First-principles data

Q: What does r2SCAN+U give for SrBiCdFeO₆ in R3?
A: The net magnetic moment μ is 0.00 μB per atom.

Q: What does r2SCAN give for RhSCl in F4̄3m?
A: The bulk modulus K is 41 GPa.

Q: What does r2SCAN give for Zr₃Mo₂Co₂Si₂ in P4/nmm?
A: The maximum on-site magnetic moment is 1.11 Bohr magnetons, the saturation magnetization is 0.00 T, the unsigned degree of spin polarisation at EF is 0.00 % and the energy of the lowest non-ferromagnetic order relative to the ferromagnetic state is -18 meV per magnetic atom.

Task: estimate the r2SCAN result for Na₃RhO₂ in Ibam.
Answer: volume per atom 13.9 Å³/atom